[SevenNet-0 (machine-learned potential)] Mo6NbTaTi [P312]: compression modulus = 227 GPa
[r2SCAN+rVV10] FePtSb2Ti2 [I-42d], (110) surface plane, 6.4 Å thick film: surface energy σ = 1.95 J m⁻²
[r2SCAN meta-GGA] In2CrAlO6 [R3]: calculated gap between the highest occupied and lowest unoccupied levels = 1.882 eV
[HSE06+D3] HfSSe9Sn4 [Cm]: calculated bandgap energy = 0.99 eV
[GGA-PBEsol] Al5Nb3 [P4/mmm], Al-site Ga (next to 6 Al and 6 Nb), 1/20 substitution: density of electronic states g(E) within roughly 0.4 eV on either side of the Fermi level = 0.451 states/eV per atom
[SevenNet-l3i5 (machine-learned potential)] Sc2AsSe [P4/mmm], neutral As-on-Sc antisite (next to 4 As and 2 Se), 32-atom cell, from the pure elements: ΔEf = 3.83 eV
[r2SCAN meta-GGA] Ga2Mg5Rh4 [P-1]: average volume per atom = 16.1 Å³ per atom
[mBEEF] Ir2ZnZr [Fm-3m], Ir-site Pd, 1/16 substitution (remark: doubtful: it includes the strain energy of another functional's geometry): substitution energy E_sub = -0.05 eV